Relaxed structures from a DFT study of Si3Ge (P-4m2) with In on 0.521% of the Si sites (1.9×10²⁰ cm⁻³); ordered alloy, periodic array of neutral dopants, site beside 2 Si and 2 Ge, at the undoped r2SCAN lattice

They can include metastable forms, forms that only their symmetry keeps from distorting, and reference structures, such as a clean host or a free molecule. Many lattices were held, and may come from another functional.

A doped cell (64 Ge, 1 In and 191 Si atoms), relaxed in r2SCAN on the undoped crystal's lattice:
256
Lattice="0 15.5421 10.9852 15.5421 0 -10.9852 0 15.5421 -10.9852" pbc="T T T"
Si 13.6 13.607 -19.229
Si 13.564 15.534 -17.852
Ge 11.657 11.658 -16.478
Ge 11.638 15.521 -16.448
Si 11.654 9.713 -15.079
Si 7.771 13.597 -15.072
Si 11.644 13.585 -15.055
Si 7.77 17.485 -15.075
Si 11.652 17.485 -15.07
Si 11.644 21.385 -15.055
Si 9.713 9.714 -13.731
Si 13.598 9.718 -13.734
Si 5.827 13.599 -13.733
Si 9.706 13.589 -13.719
Si 13.599 13.599 -13.731
Si 9.71 17.485 -13.727
Si 13.598 17.485 -13.73
Si 13.599 21.371 -13.731
Si 13.599 7.775 -12.39
Si 9.708 11.65 -12.379
Si 13.601 11.658 -12.386
Si 5.824 15.542 -12.387
Si 9.712 15.539 -12.387
Si 13.599 15.541 -12.387
Si 9.712 19.431 -12.387
Si 13.599 19.428 -12.387
Si 13.601 23.311 -12.386
Ge 11.663 3.884 -10.984
Ge 7.775 7.773 -10.981
Ge 11.658 7.771 -10.987
Ge 3.885 11.657 -10.987
Ge 7.767 11.655 -10.981
Ge 11.657 11.656 -10.985
Ge 3.88 15.544 -10.984
Ge 7.77 15.544 -10.985
Ge 11.656 15.542 -10.985
Ge 7.77 19.426 -10.985
Ge 11.656 19.428 -10.985
Ge 11.657 23.314 -10.985
Si 11.605 1.943 -9.572
Si 7.772 5.827 -9.583
Si 11.656 5.828 -9.583
Si 3.884 9.715 -9.583
Si 7.771 9.714 -9.582
Si 11.658 9.713 -9.583
Si 3.886 13.6 -9.583
Si 7.77 13.6 -9.583
Si 11.656 13.599 -9.583
In 0 17.485 -9.559
Si 3.937 17.485 -9.572
Si 7.798 17.485 -9.582
Si 11.668 17.485 -9.583
Si 3.886 21.37 -9.583
Si 7.77 21.369 -9.583
Si 11.656 21.371 -9.583
Si 7.771 25.256 -9.582
Si 11.658 25.257 -9.583
Si 11.656 29.142 -9.583
Si 5.829 5.829 -8.24
Si 9.714 5.828 -8.238
Si 13.6 5.821 -8.244
Si 1.942 9.715 -8.239
Si 5.83 9.717 -8.243
Si 9.713 9.711 -8.243
Si 13.6 9.713 -8.239
Si 1.942 13.607 -8.244
Si 5.828 13.6 -8.238
Si 9.713 13.599 -8.24
Si 13.599 13.599 -8.24
Si 5.87 17.485 -8.238
Si 9.731 17.485 -8.241
Si 13.605 17.485 -8.239
Si 5.828 21.37 -8.238
Si 9.713 21.371 -8.24
Si 13.599 21.37 -8.24
Si 9.713 25.259 -8.243
Si 13.6 25.257 -8.239
Si 13.452 1.943 -8.147
Si 2.09 17.485 -8.147
Si 9.709 3.887 -6.891
Si 13.564 3.894 -6.867
Si 5.835 7.776 -6.903
Si 9.714 7.771 -6.895
Si 13.6 7.765 -6.898
Si 1.942 11.662 -6.898
Si 5.828 11.657 -6.895
Si 9.708 11.652 -6.903
Si 13.596 11.656 -6.896
Si 1.978 15.534 -6.867
Si 5.833 15.541 -6.891
Si 9.717 15.543 -6.898
Si 13.599 15.542 -6.896
Si 1.978 19.436 -6.867
Si 5.833 19.429 -6.891
Si 9.717 19.427 -6.898
Si 13.599 19.428 -6.896
Si 5.828 23.313 -6.895
Si 9.708 23.318 -6.903
Si 13.596 23.314 -6.896
Si 9.714 27.199 -6.895
Si 13.6 27.204 -6.898
Ge 3.885 3.887 -5.493
Ge 7.765 3.888 -5.49
Ge 11.638 3.907 -5.463
Ge 0 7.773 -5.496
Ge 3.895 7.778 -5.504
Ge 7.771 7.772 -5.493
Ge 11.657 7.769 -5.493
Ge 11.647 11.649 -5.504
Ge 0 11.66 -5.495
Ge 3.885 11.658 -5.493
Ge 7.771 11.656 -5.493
Ge 0 15.549 -5.501
Ge 3.905 15.521 -5.463
Ge 7.777 15.54 -5.49
Ge 11.657 15.541 -5.493
Ge 0 19.421 -5.501
Ge 3.905 19.449 -5.463
Ge 7.777 19.43 -5.49
Ge 11.657 19.429 -5.493
Ge 3.885 23.311 -5.493
Ge 7.771 23.314 -5.493
Ge 11.647 23.32 -5.504
Ge 7.771 27.198 -5.493
Si 3.883 1.943 -4.09
Si 0 5.83 -4.093
Si 3.897 5.841 -4.107
Si 7.771 5.831 -4.087
Si 0 9.715 -4.091
Si 3.888 9.713 -4.093
Si 7.771 9.714 -4.09
Si 11.654 9.714 -4.093
Si 0 13.605 -4.094
Si 3.898 13.585 -4.07
Si 7.771 13.597 -4.087
Si 11.645 13.587 -4.107
Si 0 17.485 -4.089
Si 3.89 17.485 -4.085
Si 7.772 17.485 -4.09
Si 11.659 17.485 -4.09
Si 0 21.365 -4.094
Si 3.898 21.385 -4.07
Si 7.771 21.373 -4.087
Si 11.645 21.383 -4.107
Si 0 25.254 -4.091
Si 3.888 25.256 -4.093
Si 7.771 25.256 -4.09
Si 3.897 29.129 -4.107
Si 1.962 5.845 -2.772
Si 13.581 13.582 -2.772
Si 13.581 21.387 -2.772
Si 1.94 1.943 -2.745
Si 5.826 1.943 -2.746
Si 5.827 5.828 -2.748
Si 9.706 5.838 -2.734
Si 1.944 9.718 -2.749
Si 5.829 9.714 -2.746
Si 9.713 9.714 -2.746
Si 13.598 9.71 -2.749
Si 1.943 13.599 -2.746
Si 5.836 13.589 -2.734
Si 9.715 13.599 -2.748
Si 1.944 17.485 -2.745
Si 5.832 17.485 -2.741
Si 9.716 17.485 -2.746
Si 13.602 17.485 -2.745
Si 1.943 21.371 -2.746
Si 5.836 21.381 -2.734
Si 9.715 21.371 -2.748
Si 1.944 25.252 -2.749
Si 5.829 25.256 -2.746
Si 1.951 3.914 -1.431
Si 5.824 3.885 -1.401
Si 1.943 7.775 -1.405
Si 5.828 7.771 -1.403
Si 9.708 7.777 -1.394
Si 1.941 11.658 -1.401
Si 5.834 11.65 -1.394
Si 9.714 11.657 -1.403
Si 13.599 11.653 -1.405
Si 1.943 15.541 -1.402
Si 5.83 15.539 -1.401
Si 9.718 15.542 -1.401
Si 13.591 15.514 -1.431
Si 1.943 19.428 -1.402
Si 5.83 19.431 -1.401
Si 9.718 19.427 -1.401
Si 13.591 19.456 -1.431
Si 1.941 23.311 -1.401
Si 5.834 23.32 -1.394
Si 9.714 23.313 -1.403
Si 1.943 27.195 -1.405
Si 5.828 27.199 -1.403
Ge 0 3.999 -0.089
Ge 3.88 3.884 0.001
Ge 0 7.804 0.002
Ge 3.885 7.771 -0.001
Ge 7.767 7.773 0.004
Ge 0 11.67 0.002
Ge 3.885 11.656 0
Ge 7.775 11.655 0.004
Ge 11.658 11.657 -0.001
Ge 0 15.546 0
Ge 3.886 15.542 0
Ge 7.772 15.544 0.001
Ge 11.663 15.544 0.001
Ge 0 19.424 0
Ge 3.886 19.428 0
Ge 7.772 19.426 0.001
Ge 0 23.3 0.002
Ge 3.885 23.314 0
Ge 0 27.166 0.002
Si 0 5.859 1.386
Si 0 9.735 1.404
Si 3.884 9.713 1.402
Si 0 13.608 1.404
Si 3.886 13.599 1.402
Si 7.772 13.6 1.402
Si 0 17.485 1.402
Si 3.874 17.485 1.402
Si 7.744 17.485 1.403
Si 0 21.362 1.404
Si 3.886 21.371 1.402
Si 0 25.235 1.404
Si 0 29.111 1.386
Si 1.942 5.821 2.742
Si 1.942 9.713 2.747
Si 5.83 9.711 2.743
Si 1.943 13.599 2.746
Si 5.829 13.599 2.745
Si 9.714 13.6 2.747
Si 1.938 17.485 2.746
Si 5.811 17.485 2.744
Si 9.672 17.485 2.747
Si 1.943 21.37 2.746
Si 1.942 7.765 4.087
Si 1.946 11.656 4.089
Si 5.835 11.652 4.082
Si 1.943 15.542 4.089
Si 5.825 15.543 4.088
Si 9.709 15.541 4.094
Si 1.943 19.428 4.089
Si 5.825 19.427 4.088
Si 1.946 23.314 4.089
Ge 0 7.768 5.49
Ge 3.895 11.649 5.481
Ge 0 11.654 5.489
Ge 0 15.542 5.491
Ge 3.885 15.541 5.493
Ge 7.765 15.54 5.495
Ge 0 19.428 5.491
Si 0 13.597 6.892
Si 0 17.485 6.894
Si 1.962 13.582 8.214
Si 1.951 15.514 9.554
Ge 0 15.429 10.896

A doped cell (64 Ge, 1 In and 191 Si atoms), relaxed in r2SCAN on the undoped crystal's lattice:
256
Lattice="0 15.5421 10.9852 15.5421 0 -10.9852 0 15.5421 -10.9852" pbc="T T T"
Si 13.6 13.6 -19.224
Si 13.604 15.545 -17.883
Ge 11.658 11.657 -16.479
Ge 11.659 15.542 -16.481
Ge 15.531 15.51 -16.449
Ge 15.531 19.46 -16.449
Si 11.656 9.714 -15.076
Si 7.78 13.592 -15.087
Si 11.657 13.598 -15.076
Si 7.774 17.485 -15.078
Si 11.66 17.485 -15.078
Si 11.657 21.371 -15.076
Si 15.523 13.581 -15.048
Si 15.523 21.389 -15.048
Si 9.714 9.714 -13.732
Si 13.598 9.712 -13.73
Si 9.715 13.598 -13.733
Si 13.587 13.586 -13.714
Si 9.716 17.485 -13.733
Si 13.604 17.485 -13.735
Si 13.587 21.384 -13.714
Si 13.598 7.771 -12.388
Si 13.592 11.648 -12.376
Si 9.714 11.656 -12.387
Si 5.847 15.523 -12.415
Si 9.717 15.541 -12.39
Si 13.6 15.542 -12.389
Si 9.717 19.428 -12.39
Si 13.6 19.428 -12.389
Si 13.592 23.322 -12.376
Ge 15.51 3.897 -11.014
Ge 7.776 7.775 -10.978
Ge 11.657 7.77 -10.984
Ge 3.886 11.659 -10.982
Ge 7.771 11.658 -10.984
Ge 11.651 11.652 -10.978
Ge 3.918 15.531 -11.014
Ge 7.774 15.543 -10.987
Ge 11.659 15.541 -10.986
Ge 7.774 19.427 -10.987
Ge 11.659 19.428 -10.986
Ge 11.651 23.317 -10.978
Si 15.408 1.943 -9.669
Si 4.02 17.485 -9.669
Si 11.615 1.943 -9.581
Si 7.771 5.829 -9.582
Si 11.657 5.827 -9.583
Si 3.886 9.713 -9.581
Si 7.772 9.717 -9.58
Si 11.655 9.711 -9.58
Si 0.003 13.604 -9.58
Si 3.883 13.604 -9.58
Si 7.77 13.601 -9.583
Si 11.657 13.599 -9.582
Si 7.813 17.485 -9.581
Si 11.675 17.485 -9.585
Si 3.883 21.365 -9.58
Si 7.77 21.369 -9.583
Si 11.657 21.371 -9.582
Si 7.772 25.253 -9.58
Si 11.655 25.259 -9.58
Si 11.657 29.143 -9.583
Si 13.552 1.943 -8.255
Si 5.876 17.485 -8.255
Si 5.828 5.828 -8.239
Si 9.714 5.828 -8.24
Si 13.6 5.827 -8.239
Si 5.828 9.714 -8.238
Si 9.714 9.714 -8.239
Si 13.599 9.713 -8.238
Si 1.943 13.552 -8.223
Si 5.827 13.6 -8.239
Si 9.713 13.599 -8.24
Si 13.6 13.6 -8.239
In 1.943 17.485 -8.239
Si 9.743 17.485 -8.24
Si 13.61 17.485 -8.238
Si 5.827 21.369 -8.239
Si 9.713 21.37 -8.24
Si 13.6 21.37 -8.239
Si 9.714 25.256 -8.239
Si 13.599 25.257 -8.238
Si 9.713 3.886 -6.896
Si 13.604 3.883 -6.898
Si 5.829 7.771 -6.896
Si 9.717 7.772 -6.898
Si 13.601 7.77 -6.895
Si 1.943 11.615 -6.897
Si 5.827 11.657 -6.895
Si 9.711 11.655 -6.898
Si 13.599 11.657 -6.896
Si 5.823 15.545 -6.898
Si 9.714 15.542 -6.896
Si 13.601 15.542 -6.895
Si 5.823 19.425 -6.898
Si 9.714 19.428 -6.896
Si 13.601 19.428 -6.895
Si 5.827 23.313 -6.895
Si 9.711 23.315 -6.898
Si 13.599 23.313 -6.896
Si 9.717 27.197 -6.898
Si 13.601 27.199 -6.895
Si 1.943 15.408 -6.809
Si 1.943 19.562 -6.809
Ge 7.772 -0.001 -5.494
Ge 3.885 3.885 -5.491
Ge 7.772 3.887 -5.494
Ge 11.659 3.886 -5.495
Ge -0.001 7.769 -5.492
Ge 3.886 7.769 -5.492
Ge 7.775 7.776 -5.499
Ge 11.658 7.771 -5.493
Ge 0.001 11.654 -5.491
Ge 3.885 11.654 -5.491
Ge 7.77 11.657 -5.493
Ge 11.652 11.651 -5.499
Ge 3.897 15.51 -5.464
Ge 7.768 15.542 -5.495
Ge 11.656 15.541 -5.494
Ge 7.768 19.428 -5.495
Ge 11.656 19.429 -5.494
Ge 3.897 19.46 -5.464
Ge 3.885 23.316 -5.491
Ge 7.77 23.313 -5.493
Ge 11.652 23.318 -5.499
Ge 7.775 27.193 -5.499
Si 3.886 1.943 -4.088
Si -0.001 5.827 -4.089
Si 3.886 5.827 -4.089
Si 7.78 5.836 -4.101
Si -0.001 9.711 -4.088
Si 3.886 9.711 -4.088
Si 7.772 9.714 -4.091
Si 11.656 9.714 -4.091
Si 3.905 13.581 -4.063
Si 7.771 13.598 -4.09
Si 11.648 13.592 -4.101
Si 0.004 17.485 -4.098
Si 3.882 17.485 -4.098
Si 7.767 17.485 -4.093
Si 11.654 17.485 -4.093
Si 3.905 21.389 -4.063
Si 7.771 21.371 -4.09
Si 11.648 21.378 -4.101
Si -0.001 25.259 -4.088
Si 3.886 25.259 -4.088
Si 7.772 25.256 -4.091
Si 3.886 29.143 -4.089
Si 5.842 5.841 -2.764
Si 13.586 13.587 -2.764
Si 5.824 17.485 -2.75
Si 13.586 21.383 -2.764
Si 5.842 29.129 -2.764
Si 1.943 1.943 -2.743
Si 5.832 1.943 -2.749
Si 1.943 5.824 -2.743
Si 9.715 5.83 -2.748
Si 1.943 9.712 -2.744
Si 5.83 9.712 -2.745
Si 9.714 9.714 -2.746
Si 13.598 9.715 -2.745
Si 1.943 13.595 -2.743
Si 5.841 13.586 -2.728
Si 9.712 13.598 -2.748
Si 1.943 17.485 -2.749
Si 9.712 17.485 -2.748
Si 13.595 17.485 -2.749
Si 1.943 21.374 -2.743
Si 5.841 21.384 -2.729
Si 9.712 21.372 -2.748
Si 1.943 25.258 -2.744
Si 5.83 25.257 -2.745
Si 1.943 3.882 -1.395
Si 5.847 3.905 -1.43
Si 1.943 7.767 -1.4
Si 5.829 7.771 -1.402
Si 9.714 7.772 -1.402
Si 5.836 11.648 -1.391
Si 1.943 11.654 -1.399
Si 9.714 11.656 -1.402
Si 13.598 11.657 -1.402
Si 1.943 15.541 -1.405
Si 5.827 15.542 -1.404
Si 9.711 15.541 -1.405
Si 13.581 15.523 -1.43
Si 1.943 19.428 -1.405
Si 5.827 19.428 -1.404
Si 9.711 19.428 -1.405
Si 13.581 19.447 -1.43
Si 1.943 23.316 -1.399
Si 5.836 23.322 -1.391
Si 9.714 23.314 -1.402
Si 1.943 27.202 -1.4
Si 5.829 27.199 -1.402
Ge 3.918 3.897 -0.029
Ge -0.001 7.768 0.003
Ge 3.886 7.768 0.003
Ge 7.771 7.77 0.001
Ge -0.001 11.656 0.002
Ge 3.887 11.656 0.002
Ge 7.776 11.652 0.007
Ge 11.657 11.658 0.001
Ge 0.001 15.542 -0.001
Ge 3.885 15.542 -0.001
Ge 7.769 15.541 -0.001
Ge 11.654 15.543 -0.002
Ge 15.51 15.531 -0.029
Ge 0.001 19.427 -0.001
Ge 3.885 19.427 -0.001
Ge 7.769 19.428 -0.001
Ge 11.654 19.427 -0.002
Ge -0.001 23.314 0.002
Ge 3.887 23.314 0.002
Ge -0.001 27.202 0.003
Si 0.003 5.823 1.405
Si 0 9.714 1.404
Si 3.886 9.714 1.404
Si 0 13.601 1.402
Si 3.886 13.601 1.402
Si 7.771 13.599 1.403
Si 0.004 17.485 1.402
Si 3.881 17.485 1.402
Si 7.752 17.485 1.4
Si 0 21.369 1.402
Si 3.886 21.369 1.402
Si 0 25.255 1.404
Si 1.943 9.743 2.747
Si 5.828 9.713 2.747
Si 1.943 13.61 2.746
Si 5.828 13.6 2.746
Si 9.714 13.599 2.745
Si 1.943 17.485 2.746
Si 5.818 17.485 2.747
Si 9.684 17.485 2.746
Si 1.943 21.36 2.746
Si 1.943 25.226 2.747
Si 1.943 5.876 2.762
Si 1.943 7.813 4.088
Si 1.943 11.675 4.092
Si 5.829 11.657 4.089
Si 1.943 15.547 4.091
Si 5.827 15.542 4.09
Si 9.713 15.542 4.089
Si 1.943 19.423 4.091
Si 5.827 19.428 4.09
Si 1.943 23.294 4.092
Ge 0.001 7.774 5.495
Ge -0.001 11.659 5.493
Ge 3.886 11.659 5.493
Ge 0 15.543 5.494
Ge 3.885 15.543 5.494
Ge 0 19.427 5.494
Si -0.001 13.6 6.896
Si -0.001 17.485 6.898
Si 1.943 13.604 8.243
Si 1.943 15.546 9.59
